crystal  symmetry  system  method  mean nearest-neighbour (NN) distance of tantalum for a coordination number of 5 [Å]  mean nearest-neighbour (NN) distance of zirconium for a coordination number of 5 [Å]
V2TaZrGeSi  Pm  2 + 2 superlattice  r2SCAN  2.664  2.727